At the DFT (r2SCAN) level, diamond (Fd-3m) with Te on 1.56% of the C sites (2.8×10²¹ cm⁻³) (periodic array of neutral dopants, at the undoped r2SCAN lattice, site symmetry 3m, no spin-orbit coupling) (remark: not checked against measurements; another form is close in energy, and other methods may prefer it; one dopant per cell can't show mixed charge states) shows a free carriers per dopant in the host bands of 0.00.
According to HSE06 on r2SCAN geometries, arsenic-doped R3m InGaZnO4 with a dopant concentration of 1.4×10²¹ cm⁻³ (11.1% of the indium sites) (crystal with separate Ga and Zn layers, neutral dopants in a periodic supercell, undoped r2SCAN lattice parameters, Cs site symmetry, without SOC) (remark: not checked against measurements; another form is close in energy, and other methods may prefer it; one dopant per cell can't show mixed charge states) has a free carriers per dopant in the host bands of 0.00.
According to DFT (r2SCAN), rutile GeO2 (P42/mnm) with Ti/(Ti+Ge) = 6.25% (2.2×10²¹ cm⁻³) (neutral dopants arranged periodically, fixed undoped r2SCAN cell, without spin-orbit interaction) (remark: not checked against measurements) has a free carriers per dopant in the host bands of 0.00.
At the LAK on r2SCAN+rVV10 geometries level, Ge-doped γ-InSe (space group R3m), 3.12% Ge on the In sublattice, 5.3×10²⁰ cm⁻³ (3D bulk layered phase, charge-neutral ordered dopants, site bonded to 3 Se and 1 In, upper half of its layer along z, undoped r2SCAN+rVV10 cell, 3m dopant site, no spin-orbit) (remark: not checked against measurements; another form is close in energy, and other methods may prefer it; one dopant per cell can't show mixed charge states) shows a free carriers per dopant in the host bands of 0.00.
According to DFT (r2SCAN), tetragonal SnO2 (P42/mnm) doped with 5.7×10²⁰ cm⁻³ Se (1.04% of the O sites) (periodic array of neutral dopants, undoped r2SCAN lattice, site symmetry m, no SOC) (remark: not checked against measurements; another form is close in energy, and other methods may prefer it) has a free carriers per dopant in the host bands of 0.00.
At the TASK on r2SCAN geometries level, InGaZnO4 (space group R3m) with 6.25% La substitution on the Ga sublattice (7.7×10²⁰ cm⁻³) (non-SOC calculation, crystal with distinct Ga and Zn layers, ordered array of charge-neutral dopants, undoped lattice constants from r2SCAN) (remark: not checked against measurements) shows a free carriers per dopant in the host bands of 0.00.
At the TASK on r2SCAN geometries level, Lu-substituted β-Ga2O3 (C2/m, Lu on Ga sites, Lu/(Lu+Ga) = 4.17 at.%, 1.6×10²¹ cm⁻³) (r2SCAN cell dimensions of the dopant-free crystal, periodic neutral dopants on 6-coordinate sites with O ligands, local point group m, spin-orbit effects excluded) (remark: not checked against measurements) shows a free carriers per dopant in the host bands of 0.00.
According to TASK on r2SCAN geometries, Te-substituted β-Ga2O3 (C2/m, Te on Ga sites, Te/(Te+Ga) = 4.17 at.%, 1.6×10²¹ cm⁻³) (r2SCAN cell dimensions of the dopant-free crystal, periodic neutral dopants on 6-coordinate sites with O ligands, local point group m, spin-orbit effects excluded) (remark: not checked against measurements; another form is close in energy, and other methods may prefer it; one dopant per cell can't show mixed charge states) has a free carriers per dopant in the host bands of 0.00.